TASK gives a two-dimensional structure of ordered WSe0.5Te1.5 in P2/m, monoclinic (4L) an electron affinity χ of 3.18 eV.
DFT (r2SCAN) predicts that the (10-10) surface of Y3Au5 in P-62m (18.9 Å film) has a mean nearest-neighbour (NN) spacing of 2.899 Å, a slab thickness between the outermost nuclei of 17.36 Å and a shortest interatomic distance of 2.810 Å.